Simulation summary

## polar Pca2_1 Hf0.5Zr0.5O2(001) slab between the (110) faces of two molybdenum electrodes shorted together, 8 cation planes thick, ordered alloy, bcc Mo strained to fit the film, abrupt single-domain model, polarization counted from cubic fluorite, polarized from bottom to top, with one O vacancy between cation planes 5 and 6 from the bottom, on a site that is fourfold in the bulk, one per 79 Å², neutral cell
PBEsol on r²SCAN+rVV10 geometries results
remark: not checked against measurements
vacancy formation energy (relative to O2 at 0 K, uncorrected): 5.99 eV